Simulation summary

Crystal & Symmetry & System & Method & Remark & Electron effective mass [electron masses] \\
\hline
AlScO$_{3}$ & R3c & - & revPBE & doubtful & 2.71 \\
cubic La$_{2}$O$_{3}$ & Ia$\bar{3}$ & - & r2SCAN & - & 0.68 \\
Al$_{5}$ScN$_{6}$ & P3m1 & - & PBEsol & - & 0.97 \\
Al$_{6}$PAs$_{2}$Sb$_{3}$ & P3m1 & - & PBEsol & doubtful & 0.36 \\
InBNAs & P-6m2 & - & PBE+D3(BJ) & - & 0.19 \\
Ga$_{2}$InScO$_{6}$ & R3 & +1.5% equibiaxial strain in (0001) & PBE & - & 0.28 \\
Sc$_{2}$LuLaO$_{6}$ & P$\bar{3}$m1 & - & LAK & - & 0.94 \\
BeZnSnGeP4 & I-4 & +2.25% shear strain between [001] and [110] & LDA & - & 0.44 \\
Se & P3$_{1}$21 & - & r2SCAN+rVV10 & - & 0.21 \\
Sc$_{2}$BeP$_{2}$S & P$\bar{6}$m2 & - & rSCAN & - & 0.65 \\
β-Ge$_{3}$N$_{4}$ & P6$_{3}$/m & - & PBEsol & - & 0.24 \\
ordered In$_{0.5}$Sc$_{0.5}$N & P3m1 & - & PBEsol & - & 0.20 \\
CdZnSSe & P3m1 & +3% biaxial strain in the (11-20) plane & GLLB-SC & - & 0.13 \\
AlYN$_{2}$ & P$\bar{6}$m2 & - & PBEsol+SOC & - & 0.16 \\
double perovskite RuLa$_{2}$LiO$_{6}$ & - & -1.5% equibiaxial strain in (010) & PBE & - & 1.55 \\
cubic perovskite YAlO3 & Pm-3m & - & rSCAN & - & 0.47 \\
ordered Zr$_{0.25}$Ti$_{0.75}$O$_{2}$ & P2 & uniaxially strained by +0.8% along [001] & r2SCAN & doubtful & 4.43 \\
Al6PAs5 & Pm & -3% biaxial strain in the (001) plane & PBE & - & 0.30 \\
Cs3Cl2I & P-6m2 & - & PBE & - & 0.41 \\
Al$_{3}$Ga$_{3}$P$_{5}$As & P3m1 & -0.5% equibiaxial strain in (0001) & rSCAN & - & 0.32 \\
SnGe$_{4}$C & P2$_{1}$ & - & PBEsol & - & 0.07 \\
Al3PAs2 & Imm2 & - & PBE & doubtful & 0.32 \\
ZnGeN$_{2}$ & R$\bar{3}$m & - & PBEsol & - & 0.43 \\
Zn$_{3}$Mg$_{3}$S$_{5}$Se & P3m1 & uniaxially strained by -0.75% along [11$\bar{2}$0] & r2SCAN & - & 0.23 \\